Simulation summary

| compound | case | functional | remark | ²H NMR quadrupolar coupling parameter C_Q [MHz] | electric field gradient asymmetry parameter |
|---|---|---|---|---|---|
| InGaZnO4 in a low-density amorphous state at 5.53 g/cm³ | H atom (neighbours In at 1.80 Å (which has 5 O), In at 1.95 Å (5 O); nearest O at 2.52 and 2.75 Å) at an O vacancy holding one H (charge -1; as H on metal; the missing O was bonded to 2 In and 1 Zn; nearest metals In at 2.0 Å, In at 2.1 Å, Zn at 2.7 Å, Zn at 3.5 Å and In at 3.6 Å) | HSE06 on r2SCAN geometries | such values missed their lab check, which had only other elements; a learned potential made the glass; it may ionize in a larger cell; metals trap two of the electrons, and in HSE06 such forms are almost never as stable as charge +1 | 0.081 | 0.06 |
| amorphous ternary oxide containing indium and gallium in a mole ratio of 1 to 1 | H atom (neighbours Ga at 1.71 Å (which has 4 O), In at 1.98 Å (5 O); nearest O at 2.35 and 2.47 Å) at interstitial H (charge -1; as H on metal; nearest metals Ga at 1.7 Å, In at 2.0 Å, Ga at 3.3 Å, In at 3.3 Å and In at 3.4 Å) | HSE06 on r2SCAN geometries | such values missed their lab check, which had only other elements; a learned potential made the glass; usually not the lowest form at this charge | 0.071 | 0.12 |
| amorphous In-Ga-Zn-O (In:Ga:Zn = 2:1:1) | H atom (neighbours In at 1.88 Å (which has 4 O), In at 2.26 Å (5 O); nearest O at 2.74 and 2.85 Å) at an O vacancy holding two H (charge +2; as one H on metal and a hydroxyl; the missing O was bonded to 4 In; nearest metals In at 2.0 Å, In at 2.3 Å, In at 2.4 Å, In at 2.7 Å and In at 3.6 Å) | HSE06 on r2SCAN geometries | such values missed their lab check, which had only other elements; a learned potential made the glass | 0.041 | 0.38 |
| amorphous ternary oxide containing gallium and zinc in a mole ratio of 1 to 2 | H atom (neighbours Zn at 1.60 Å (which has 3 O), Zn at 1.64 Å (2 O); nearest O at 2.41 and 2.91 Å) at interstitial H (charge -1; as H on metal; nearest metals Zn at 1.6 Å, Zn at 1.6 Å, Zn at 2.6 Å, Zn at 2.8 Å and Zn at 3.5 Å) | HSE06 on r2SCAN geometries | such values missed their lab check, which had only other elements; a learned potential made the glass; usually not the lowest form at this charge; includes a lasting rearrangement of the glass | 0.059 | 0.87 |
| amorphous In-Ga-Zn-O (In:Ga:Zn = 1:1:4) | H atom (neighbours Ga at 1.74 Å (which has 4 O), Zn at 1.77 Å (3 O); nearest O at 2.52 and 2.77 Å) at an O vacancy holding one H (charge +1; as H on metal; the missing O was bonded to 1 In, 1 Ga and 2 Zn; nearest metals Ga at 1.9 Å, Zn at 2.0 Å, In at 2.5 Å, Zn at 2.6 Å and Zn at 3.3 Å) | HSE06 on r2SCAN geometries | such values missed their lab check, which had only other elements; a learned potential made the glass | 0.047 | 0.65 |
| amorphous In-Ga oxide (In:Ga = 3:1) | H atom (neighbours Ga at 1.53 Å (which has 3 O); nearest O at 2.42 and 2.52 Å) at an O vacancy holding two H (charge 0; as two H on metals; the missing O was bonded to 1 In and 2 Ga; nearest metals Ga at 1.8 Å, In at 2.2 Å, Ga at 2.5 Å, Ga at 2.9 Å and Ga at 3.5 Å) | r2SCAN | such values missed their lab check, which had only other elements; a learned potential made the glass | 0.079 | 0.06 |
| amorphous In-Ga-Zn-O (In:Ga:Zn = 3:1:2) | H atom (of a hydroxyl; nearest O at 0.999 and 1.68 Å; its O has In at 2.20 Å (which has 6 O), In at 2.23 Å (6 O), In at 2.27 Å (5 O)) at interstitial H (charge +1; as a hydroxyl; nearest metals In at 2.6 Å, In at 2.6 Å, In at 2.7 Å, Ga at 2.8 Å and Ga at 2.9 Å) | HSE06 on r2SCAN geometries | such values missed their lab check, which had only other elements; a learned potential made the glass | 0.194 | 0.06 |
| amorphous In-Ga-Zn-O (In:Ga:Zn = 1:3:2) | H atom (neighbours Ga at 1.83 Å (which has 4 O), In at 1.88 Å (4 O); nearest O at 2.47 and 2.67 Å) at an O vacancy holding one H (charge -1; as H on metal; the missing O was bonded to 2 In and 1 Ga; nearest metals Ga at 1.8 Å, In at 1.8 Å, In at 2.0 Å, Ga at 3.2 Å and Ga at 3.2 Å) | r2SCAN | such values missed their lab check, which had only other elements; a learned potential made the glass; it may ionize in a larger cell; metals trap two of the electrons, and in HSE06 such forms are almost never as stable as charge +1 | 0.036 | 0.87 |
| amorphous In-Ga-Zn-O (In:Ga:Zn = 1:2:1) | H atom (neighbours Zn at 1.69 Å (which has 3 O), Zn at 1.71 Å (3 O); nearest O at 2.89 and 2.91 Å) at an O vacancy holding one H (charge -1; as H on metal; the missing O was bonded to 1 Ga and 3 Zn; nearest metals Zn at 1.7 Å, Zn at 1.8 Å, Zn at 2.3 Å, Ga at 2.8 Å and In at 3.5 Å) | LAK on r2SCAN geometries | such values missed their lab check, which had only other elements; a learned potential made the glass; metals trap two of the electrons, and in HSE06 such forms are almost never as stable as charge +1 | 0.054 | 0.54 |
| amorphous Ga2O3 | H atom (neighbours Ga at 1.58 Å (which has 3 O), Ga at 2.06 Å (5 O); nearest O at 2.49 and 2.52 Å) at interstitial H (charge -1; as H on metal; nearest metals Ga at 1.6 Å, Ga at 2.1 Å, Ga at 2.8 Å, Ga at 2.8 Å and Ga at 3.5 Å) | HSE06 on r2SCAN geometries | such values missed their lab check, which had only other elements; a learned potential made the glass; usually not the lowest form at this charge | 0.068 | 0.35 |
| amorphous In-Zn oxide (In:Zn = 2:1) | H atom (neighbours In at 1.75 Å (which has 4 O), In at 1.92 Å (5 O); nearest O at 2.40 and 2.50 Å) at interstitial H (charge -1; as H on metal; nearest metals In at 1.8 Å, In at 1.9 Å, Zn at 2.9 Å, In at 3.0 Å and Zn at 3.4 Å) | LAK on r2SCAN geometries | such values missed their lab check, which had only other elements; a learned potential made the glass; usually not the lowest form at this charge | 0.087 | 0.11 |
| amorphous In-Ga-Zn-O (In:Ga:Zn = 5:1:3) | H atom (neighbours In at 1.88 Å (which has 6 O), In at 1.91 Å (5 O); nearest O at 2.29 and 2.41 Å) at interstitial H (charge -1; as H on metal; nearest metals In at 1.9 Å, In at 1.9 Å, In at 2.5 Å, In at 2.8 Å and Zn at 3.3 Å) | LAK on r2SCAN geometries | such values missed their lab check, which had only other elements; a learned potential made the glass; usually not the lowest form at this charge | 0.045 | 0.55 |
| amorphous In-Ga-Zn-O (In:Ga:Zn = 4:2:3) | H atom (of a hydroxyl; nearest O at 0.979 and 1.86 Å; its O has Ga at 1.95 Å (which has 4 O), Zn at 2.02 Å (4 O), Zn at 2.25 Å (5 O)) at interstitial H (charge -1; as a hydroxyl; nearest metals Ga at 2.3 Å, Zn at 2.5 Å, Zn at 2.5 Å, Zn at 2.5 Å and Ga at 2.6 Å) | HSE06 on r2SCAN geometries | such values missed their lab check, which had only other elements; a learned potential made the glass; it may ionize in a larger cell; metals trap two of the electrons, and in HSE06 such forms are almost never as stable as charge +1 | 0.253 | 0.03 |
| amorphous ternary oxide containing indium and zinc in a mole ratio of 1 to 3 | H atom (of a hydroxyl; nearest O at 1.014 and 1.49 Å; its O has Zn at 1.97 Å (which has 4 O), Zn at 1.99 Å (5 O), Zn at 2.02 Å (3 O)) at interstitial H (charge -1; as a hydroxyl; nearest metals Zn at 2.2 Å, Zn at 2.3 Å, Zn at 2.4 Å, Zn at 2.6 Å and In at 2.8 Å) | r2SCAN | such values missed their lab check, which had only other elements; a learned potential made the glass; it may ionize in a larger cell; metals trap two of the electrons, and in HSE06 such forms are almost never as stable as charge +1 | 0.161 | 0.06 |
| amorphous In-Ga-Zn oxide (In:Ga:Zn = 4:1:1) | H atom (neighbours In at 2.05 Å (which has 4 O), In at 2.06 Å (4 O), In at 2.32 Å (5 O); nearest O at 2.62 and 2.62 Å) at an O vacancy holding two H (charge 0; as two H on metals; the missing O was bonded to 4 In; nearest metals In at 2.2 Å, In at 2.2 Å, In at 2.2 Å, In at 2.3 Å and In at 3.7 Å) | HSE06 on r2SCAN geometries | such values missed their lab check, which had only other elements; a learned potential made the glass; includes a lasting rearrangement of the glass | 0.027 | 0.56 |
| amorphous ternary oxide containing indium and gallium in a mole ratio of 1 to 2 | H atom (of a hydroxyl; nearest O at 0.995 and 1.59 Å; its O has Ga at 1.89 Å (which has 5 O), In at 2.22 Å (6 O)) at interstitial H (charge +1; as a hydroxyl; nearest metals Ga at 2.4 Å, Ga at 2.5 Å, In at 2.6 Å, In at 2.9 Å and In at 3.1 Å) | HSE06 on r2SCAN geometries | such values missed their lab check, which had only other elements; a learned potential made the glass | 0.198 | 0.10 |
| amorphous In-Ga-Zn-O (In:Ga:Zn = 2:1:2) | H atom (neighbours In at 1.83 Å (which has 4 O), In at 2.10 Å (4 O); nearest O at 2.75 and 2.87 Å) at an O vacancy holding one H (charge +1; as H on metal; the missing O was bonded to 3 In; nearest metals In at 2.1 Å, In at 2.1 Å, In at 2.6 Å, In at 3.3 Å and Zn at 3.5 Å) | LAK on r2SCAN geometries | such values missed their lab check, which had only other elements; a learned potential made the glass | 0.058 | 0.17 |
| amorphous In-Ga-Zn-O (In:Ga:Zn = 1:1:2) | H atom (of a hydroxyl; nearest O at 0.967 and 2.64 Å; its O has Zn at 2.00 Å (which has 4 O), Zn at 2.04 Å (4 O), In at 2.39 Å (6 O); H at 2.10 Å) at an O vacancy holding two H (charge +2; as one H on metal and a hydroxyl; the missing O was bonded to 2 In and 2 Zn; nearest metals In at 2.0 Å, Zn at 2.5 Å, In at 2.8 Å, Zn at 3.1 Å and Zn at 3.5 Å) | r2SCAN | such values missed their lab check, which had only other elements; a learned potential made the glass | 0.299 | 0.03 |
| amorphous In-Ga-Zn oxide (In:Ga:Zn = 3:1:1) | H atom (of a hydroxyl; nearest O at 0.993 and 1.65 Å; its O has Ga at 1.88 Å (which has 4 O), In at 2.36 Å (5 O)) at an O vacancy holding two H (charge +2; as one H on metal and a hydroxyl; the missing O was bonded to 3 In and 1 Ga; nearest metals Ga at 1.7 Å, In at 2.3 Å, In at 2.6 Å, In at 2.9 Å and In at 3.3 Å) | LAK on r2SCAN geometries | such values missed their lab check, which had only other elements; a learned potential made the glass | 0.202 | 0.11 |
| amorphous In-Zn oxide (In:Zn = 1:1) | H atom (neighbours Zn at 1.71 Å (which has 3 O), Zn at 1.74 Å (4 O), In at 2.35 Å (3 O); nearest O at 2.82 and 2.83 Å) at an O vacancy holding one H (charge -1; as H on metal; the missing O was bonded to 1 In and 3 Zn; nearest metals Zn at 1.8 Å, Zn at 2.1 Å, In at 2.2 Å, Zn at 2.4 Å and Zn at 3.3 Å) | r2SCAN | such values missed their lab check, which had only other elements; a learned potential made the glass; it may ionize in a larger cell; metals trap two of the electrons, and in HSE06 such forms are almost never as stable as charge +1 | 0.044 | 0.77 |
| amorphous In-Ga-Zn-O (In:Ga:Zn = 10:1:1) | H atom (neighbours In at 1.75 Å (which has 4 O); nearest O at 2.49 and 2.77 Å) at an O vacancy holding one H (charge -1; as H on metal; the missing O was bonded to 3 In; nearest metals Ga at 1.6 Å, In at 2.1 Å, In at 2.1 Å, In at 2.2 Å and In at 3.9 Å) | HSE06 on r2SCAN geometries | such values missed their lab check, which had only other elements; a learned potential made the glass; it may ionize in a larger cell; metals trap two of the electrons, and in HSE06 such forms are almost never as stable as charge +1 | 0.057 | 0.08 |